First-principles data

| crystal | system | functional | site spin magnetisation (Voronoi-cell integration) [electrons] |
|---|---|---|---|
| diamond cubic Si | pair made of substitutional Al and substitutional Al, charge -1, spin 1/2, about D3d symmetry, nucleus: Si with 4 Si at 2.35 to 2.36 Å, 5.86 Å from the atom with the most spin, mean of 6 alike | DD-PBE0 on HSE06 geometries | 0.011 |